Relaxed structures from a DFT study of a Ga vacancy near the interface of SiO2 on the polar faces of GaN

They can include metastable forms and reference structures, such as a clean host or a free molecule. Learned potentials proposed many of the starting structures, and made any amorphous part.

A periodic cell (Ga157H12N150O146Si66, charge -2, net moment 1 μB), relaxed in HSE06:
531
Lattice="11.0371 11.4701 0 -11.9201 11.4701 0 0.483 -0.349 25.1699" pbc="T T T"
N -9.177 8.857 0.444
N 2.304 8.857 0.425
N -3.017 7.212 0.493
N -3.467 18.683 0.51
N -6.892 11.115 0.618
N 4.587 11.121 0.613
N -2.101 4.192 0.698
N 3.217 5.733 0.711
N 0.117 6.487 0.713
N -6.069 8.011 0.69
N 5.406 8.011 0.689
N -2.546 15.658 0.695
N -5.678 16.35 0.744
N 5.804 16.354 0.74
N 2.777 17.208 0.714
N -0.327 17.956 0.713
N -0.771 9.57 0.818
N -3.766 10.351 0.846
N 7.711 10.358 0.85
N 1.447 11.941 0.826
N 0.562 14.943 0.845
N -1.216 21.04 0.827
N -1.173 1.197 0.91
N 1 3.472 0.855
N -10.04 11.934 0.856
N -1.615 12.665 0.906
N -4.732 13.395 0.904
N 6.749 13.402 0.899
N -7.823 14.191 0.975
N 3.662 14.195 0.957
Ga -7.409 9.348 1.231
Ga 4.066 9.35 1.22
Ga -3.469 5.441 1.264
Ga 1.878 7.069 1.264
Ga -1.227 7.742 1.255
Ga -4.282 8.545 1.327
Ga 7.19 8.551 1.331
Ga -10.458 10.094 1.329
Ga 1.027 10.097 1.304
Ga -3.914 16.907 1.265
Ga 1.433 18.537 1.27
Ga -1.671 19.211 1.257
Ga -2.509 2.441 1.442
Ga 2.752 3.998 1.445
Ga -0.361 4.747 1.371
Ga 4.989 6.2 1.372
Ga -5.169 11.583 1.399
Ga 6.311 11.592 1.397
Ga -8.213 12.353 1.372
Ga 3.268 12.36 1.358
Ga -2.954 13.907 1.439
Ga 2.315 15.468 1.435
Ga -0.805 16.214 1.361
Ga 4.551 17.673 1.374
Ga 0.555 1.707 1.511
Ga -2.03 10.892 1.492
Ga 9.447 10.895 1.496
Ga 0.117 13.176 1.494
Ga -6.053 14.654 1.528
Ga 5.429 14.66 1.524
N 1.882 7.043 3.24
N -1.241 7.772 3.238
N -7.402 9.313 3.224
N 4.072 9.315 3.207
N -3.878 16.96 3.243
N 1.443 18.516 3.245
N -1.683 19.243 3.233
N -0.347 4.72 3.324
N -3.432 5.493 3.252
N 4.965 6.248 3.302
N -4.302 8.531 3.276
N 7.171 8.532 3.272
N 1.007 10.07 3.265
N 6.294 11.593 3.345
N -8.262 12.355 3.343
N 3.218 12.362 3.324
N -0.789 16.192 3.31
N 4.531 17.724 3.309
N 0.566 21.539 3.283
N 0.566 1.673 3.423
N 2.745 3.972 3.371
N -2.077 10.842 3.41
N 9.4 10.844 3.411
N -5.185 11.585 3.35
N 0.126 13.145 3.41
N -2.986 13.904 3.383
N 8.497 13.908 3.385
N -6.072 14.654 3.435
N 5.411 14.661 3.433
N 2.311 15.447 3.363
Ga 0.106 6.519 3.91
Ga -2.984 7.257 3.941
Ga -6.079 8.046 3.928
Ga 5.391 8.041 3.916
Ga 2.33 8.811 3.927
Ga -0.751 9.537 3.943
Ga 2.759 17.239 3.95
Ga -0.338 17.99 3.905
Ga -3.428 18.724 3.929
Ga 1.889 20.284 3.939
Ga -1.196 21.008 3.948
Ga 0.981 3.465 4.015
Ga -2.119 4.234 3.976
Ga 3.196 5.764 3.953
Ga -3.858 10.31 3.976
Ga 7.619 10.311 3.973
Ga -6.953 11.075 3.972
Ga 4.523 11.076 3.951
Ga -10.032 11.844 3.988
Ga 1.453 11.844 3.965
Ga -1.649 12.637 4.023
Ga 9.829 12.636 4.032
Ga -4.748 13.368 4.015
Ga 6.738 13.374 4.014
Ga -7.856 14.146 4.014
Ga 3.627 14.148 4.004
Ga 0.541 14.943 3.995
Ga -2.561 15.707 3.96
Ga -5.624 16.461 3.977
Ga 5.86 16.466 3.982
N 0.968 3.436 5.941
N -2.13 4.223 5.923
N 3.197 5.743 5.888
N 0.104 6.508 5.875
N -2.991 7.265 5.898
N -6.074 8.041 5.894
N 5.388 8.03 5.868
N 2.322 8.813 5.878
N -0.755 9.543 5.891
N -3.865 10.311 5.925
N 7.607 10.31 5.915
N -6.959 11.08 5.929
N 4.513 11.08 5.898
N -10.058 11.842 5.936
N 1.43 11.842 5.911
N -4.77 13.374 5.943
N 6.721 13.386 5.942
N 3.617 14.153 5.947
N 0.536 14.924 5.92
N -2.568 15.7 5.897
N -5.643 16.456 5.909
N 5.844 16.466 5.923
N 2.769 17.224 5.889
N -0.334 17.981 5.863
N -3.431 18.727 5.872
N 1.885 20.29 5.893
N -1.196 21.016 5.885
N -1.657 12.62 5.962
N 9.819 12.617 5.963
N -7.87 14.15 5.955
Ga -0.352 4.715 6.543
Ga 1.886 7.022 6.511
Ga -1.226 7.777 6.544
Ga 7.156 8.512 6.543
Ga -2.085 10.806 6.548
Ga 9.393 10.806 6.547
Ga 6.277 11.596 6.542
Ga -3.004 13.914 6.539
Ga -0.798 16.194 6.531
Ga 1.44 18.496 6.506
Ga -1.673 19.252 6.538
Ga 0.547 1.65 6.614
Ga 2.72 3.978 6.575
Ga -3.443 5.494 6.597
Ga 4.955 6.251 6.573
Ga -4.31 8.534 6.574
Ga -7.392 9.3 6.579
Ga 4.088 9.299 6.564
Ga 0.992 10.066 6.568
Ga -5.188 11.589 6.574
Ga -8.3 12.352 6.572
Ga 3.188 12.35 6.556
Ga 0.128 13.134 6.561
Ga 8.49 13.893 6.574
Ga -6.088 14.678 6.564
Ga 5.399 14.678 6.559
Ga 2.288 15.455 6.556
Ga -3.893 16.962 6.583
Ga 4.522 17.731 6.576
Ga 0.539 21.536 6.591
N 1.902 7.022 8.431
N 1.466 18.495 8.425
N 2.674 3.98 8.507
N -0.363 4.692 8.474
N 4.949 6.229 8.509
N -1.237 7.778 8.495
N -4.303 8.538 8.534
N 7.151 8.494 8.471
N -7.381 9.298 8.547
N 4.089 9.311 8.512
N 0.981 10.076 8.532
N -2.07 10.788 8.494
N 9.39 10.772 8.477
N -5.184 11.589 8.524
N 6.264 11.614 8.476
N -8.316 12.35 8.515
N 3.171 12.358 8.505
N 0.131 13.126 8.509
N -3.027 13.904 8.457
N 8.481 13.876 8.501
N -6.111 14.674 8.502
N 5.38 14.689 8.498
N 2.254 15.464 8.491
N -0.808 16.171 8.464
N -3.924 16.94 8.513
N 4.526 17.727 8.533
N -1.671 19.256 8.465
N 0.531 1.625 8.568
N -3.468 5.49 8.551
N 0.53 21.539 8.556
Ga 0.14 6.489 9.011
Ga 7.592 10.272 9.033
Ga -1.685 12.628 9.011
Ga -0.316 17.98 9.007
Ga -2.128 4.193 9.137
Ga 2.31 8.779 9.131
Ga -6.964 11.117 9.126
Ga 4.516 11.105 9.121
Ga -4.784 13.407 9.133
Ga 6.708 13.405 9.135
Ga -7.904 14.182 9.075
Ga 3.587 14.184 9.06
Ga -2.586 15.685 9.136
Ga 1.851 20.248 9.14
Ga 0.931 3.418 9.22
Ga 3.193 5.745 9.202
Ga -2.989 7.262 9.205
Ga -6.043 8.012 9.205
Ga 5.424 7.99 9.23
Ga -0.751 9.524 9.214
Ga -3.832 10.324 9.17
Ga 1.428 11.849 9.206
Ga 9.77 12.547 9.166
Ga 0.503 14.919 9.178
Ga -5.678 16.442 9.244
Ga 5.805 16.44 9.245
Ga 2.747 17.228 9.178
Ga -3.435 18.72 9.217
Ga -1.229 20.993 9.241
Ga -10.062 11.841 9.253
N 0.193 6.483 10.874
N 7.623 10.53 10.891
N -1.72 12.624 10.884
N 3.526 14.214 10.946
N -0.195 17.955 10.864
N -7.967 14.205 10.96
N -2.15 4.188 11.053
N 3.183 5.716 11.125
N 5.311 7.986 11.116
N 2.296 8.802 11.063
N -3.768 10.354 11.116
N -6.97 11.131 11.113
N 4.482 11.133 11.141
N 9.697 12.447 11.07
N -4.827 13.41 11.074
N 6.675 13.457 11.068
N -2.584 15.626 11.06
N 2.779 17.212 11.099
N -3.309 18.598 11.068
N 1.896 20.253 11.081
N 0.836 3.373 11.21
N -2.994 7.259 11.18
N -6.021 8.046 11.218
N 1.44 11.868 11.247
N 0.437 14.878 11.188
N -5.719 16.407 11.246
N -0.712 9.469 11.265
N -10.028 11.846 11.264
N 5.761 16.422 11.253
N -1.178 20.923 11.274
Ga 4.089 9.28 11.445
Ga -7.394 9.322 11.461
Ga -0.411 4.801 11.62
Ga -0.853 16.292 11.585
Ga -1.61 19.02 11.624
Ga -1.147 7.571 11.665
Ga -1.965 10.89 11.672
Ga -5.152 11.624 11.694
Ga 6.283 11.648 11.665
Ga -8.234 12.488 11.69
Ga 3.243 12.498 11.681
Ga -0.042 13.037 11.672
Ga 8.486 13.849 11.719
Ga -3.03 13.873 11.657
Ga -6.228 14.595 11.73
Ga 5.261 14.585 11.729
Ga 0.372 1.515 11.837
Ga 2.656 3.966 11.8
Ga -3.468 5.423 11.777
Ga 1.877 6.989 11.768
Ga 2.245 15.452 11.782
Ga -3.912 16.966 11.759
Ga 1.434 18.448 11.779
Ga 4.932 6.314 11.926
Ga -4.236 8.61 11.89
Ga 1.085 10.032 11.918
Ga 9.275 10.589 11.895
Ga 4.458 17.728 11.943
Ga 0.599 21.492 11.911
O -0.861 6.058 13.07
O -1.235 17.431 13.072
O -0.961 11.793 13.172
O -7.027 13.602 13.235
O 4.451 13.61 13.231
H 2.615 3.899 13.333
H 1.658 7.019 13.29
H 2.234 15.367 13.314
H 1.272 18.403 13.298
O 8.457 9.951 13.443
O -5.269 11.372 13.449
O 6.617 11.853 13.396
O -2.957 13.472 13.427
O -0.104 0.767 13.475
O -2.071 2.493 13.465
O -3.298 5.354 13.574
O -9.966 9.775 13.644
O 1.688 9.928 13.635
O -3.704 16.735 13.555
O -4.134 8.979 13.681
O 4.912 6.457 13.78
O 4.356 17.866 13.769
Si -2.082 12.406 14.241
Si -2.294 17.031 14.236
Si -1.906 5.71 14.273
Si 7.547 10.952 14.343
Si -1.297 1.411 14.386
Si -4.416 10.406 14.398
O -2.971 11.132 14.737
Si -6.981 13.964 14.83
Si 4.583 13.955 14.827
O -8.309 8.093 14.913
O 3.271 8.148 14.92
Si -9.089 9.506 14.942
Si 2.546 9.585 14.94
O 5.676 15.169 14.926
O -7.932 10.652 15.005
O 3.776 10.653 14.992
O -5.866 15.155 14.964
O -1.775 15.738 15.044
Si 4.093 6.773 15.122
O 8.673 11.867 15.072
Si 3.491 18.156 15.096
O -1.959 7.056 15.19
O -2.271 18.318 15.239
O -1.37 4.574 15.257
O -8.443 14.461 15.335
O 2.382 16.966 15.289
O 2.999 5.602 15.366
O 3.136 14.417 15.394
O 6.434 10.427 15.454
O -1.315 13.15 15.456
O -0.613 2.082 15.68
O -5.363 10.32 15.726
O 5.103 12.735 15.741
O 0.572 14.948 15.683
O -6.546 12.722 15.76
O 1.024 4.013 15.924
Si 5.029 11.123 15.909
Si -0.998 14.666 15.946
Si 2.071 15.513 15.921
Si 2.613 4.187 16.002
O -4.102 5.915 16.05
Si -6.743 11.13 15.994
O -4.47 17.328 16.071
Si -0.498 3.591 16.175
Si -5.097 15.818 16.22
Si 6.388 15.844 16.21
O 1.634 9.667 16.271
O 1.083 21.026 16.297
Si -2.971 7.043 16.436
Si -3.319 18.438 16.443
O -6.69 6.802 16.511
O 4.93 6.893 16.561
O 8.252 8.54 16.698
O -3.293 8.608 16.742
O -0.913 9.877 16.818
O -3.986 14.78 16.758
O 7.524 14.857 16.79
O -1.398 21.39 16.934
O 5.233 15.971 17.348
O -6.211 16 17.384
Si 0.568 9.611 17.458
Si -2.379 9.715 17.501
O -7.206 10.848 17.52
O 4.639 10.782 17.454
O -1.52 14.785 17.497
O 2.164 15.673 17.505
Si 0.086 21.081 17.531
O 2.902 4.177 17.57
Si 9.043 9.679 17.551
O -1.089 3.617 17.703
O -3.252 11.06 17.71
O -2.357 6.509 17.842
O 8.118 10.99 17.778
Si 4.853 17.471 17.843
Si 5.378 6.039 17.887
O -2.695 17.969 17.865
Si -3.047 14.701 18.081
Si -2.63 3.322 18.154
O 0.607 8.168 18.226
O 0.121 19.661 18.34
O -10.481 10.809 18.538
O 0.951 10.792 18.516
O -4.87 6.546 18.673
O 6.718 6.523 18.709
O -3.319 13.347 18.903
O 8.215 13.366 18.881
Si 2.355 16.381 18.916
O 3.646 17.362 18.906
Si 2.9 4.944 18.965
O 4.182 5.945 18.976
O -1.978 9.278 19.016
Si -6.972 11.319 19.046
Si 4.585 11.303 18.989
Si -3.834 11.828 19.027
Si -3.346 6.068 19.056
O 9.398 9.223 19.072
Si 7.653 11.864 19.076
O -3.475 15.888 19.109
Si -3.68 17.497 19.064
O -3.184 4.459 19.183
O 1.569 5.84 19.201
O -5.42 11.731 19.169
O 3.614 12.601 19.16
O 6.07 11.843 19.308
O -7.826 12.674 19.319
O 1.072 17.298 19.279
Si 1.046 7.331 19.548
Si 0.604 18.806 19.631
O 2.599 15.138 19.899
O 3.021 3.724 20.005
O -7.38 10.074 20.03
O 4.107 10.059 19.953
Si -10.639 11.379 20.05
Si 0.836 11.376 20.025
O 1.716 1.459 20.233
O 2.289 8.12 20.203
O 1.29 12.919 20.185
Si 2.79 13.568 20.186
Si -8.721 13.62 20.293
O 1.874 19.577 20.258
O -2.864 6.758 20.425
Si 9.512 10.147 20.402
Si -1.942 10.167 20.373
O -3.238 11.12 20.366
O 8.265 11.164 20.413
O 10.793 11.124 20.487
O -0.687 11.172 20.502
O -3.23 18.143 20.463
O -0.211 7.156 20.588
O -0.617 18.646 20.703
Si 2.941 9.421 20.907
Si -8.547 9.424 20.962
O 1.793 10.55 21.025
O -9.701 10.549 21.066
Si -1.655 7.418 21.272
Si -2.084 18.88 21.33
O -1.878 9.009 21.484
O -2.352 20.467 21.522
O 3.614 13.622 21.57
O -7.945 13.675 21.703
O 3.272 8.933 22.431
O -6.554 11.516 22.359
O 4.905 11.481 22.366
O -8.209 8.96 22.491
O -1.806 6.779 22.784
Si -7.082 12.945 22.831
Si 4.409 12.94 22.779
O -2.236 18.252 22.843
O -5.735 8.958 23.423
O 5.733 8.956 23.424
O 4.94 4.497 23.493
O -0.421 4.616 23.542
O 1.161 7.645 23.491
O 5.613 13.712 23.547
O 4.489 15.95 23.504
O -0.858 16.069 23.542
O 0.716 19.109 23.509
O -1.677 2.246 23.609
O -3.108 4.422 23.631
O 2.34 5.039 23.554
O -4.493 6.571 23.646
O -5.881 13.715 23.604
O -2.132 13.708 23.609
O -3.553 15.887 23.63
O 1.898 16.511 23.558
O 1.123 1.181 23.743
O 6.983 6.57 23.654
O 0.669 12.644 23.724
O 4.276 6.917 23.804
O -3.147 8.641 23.811
O 8.316 8.645 23.829
Si 2.325 8.702 23.753
O 1.69 10.206 23.847
Ga -5.877 10.694 23.803
O -1.574 10.657 23.842
Ga 5.605 10.692 23.81
O 9.905 10.662 23.845
O -4.134 11.222 23.82
O 7.345 11.226 23.82
O 3.844 18.382 23.803
Si 1.864 20.175 23.792
Ga 0.782 5.902 23.928
Si -2.936 7.056 23.916
O -9.84 10.195 23.884
O 3.236 12.558 23.904
Ga 0.334 17.365 23.928
Si -3.386 18.533 23.945
Si -1.68 3.78 24.047
O -8.221 12.49 23.96
Si -2.126 15.244 24.044
Ga -5.311 15.479 23.972
Ga 6.169 15.471 23.959
Ga -0.622 0.9 24.113
Si 3.785 5.384 24.088
Si -5.732 7.555 24.093
Si 5.74 7.554 24.094
Ga -1.071 12.366 24.106
Si 3.344 16.855 24.091
Si 1.88 11.758 24.237
Si -3.036 10.167 24.252
Si 8.442 10.173 24.257
Si -9.609 11.742 24.27
H 1.493 3.065 25.004
H -0.351 9.342 24.974
H 7.203 13.013 25.045
H 1.056 14.539 24.994
H -0.784 20.816 24.983
H -4.283 13.009 25.05
H -7.262 13.857 25.132
H 4.215 13.86 25.112
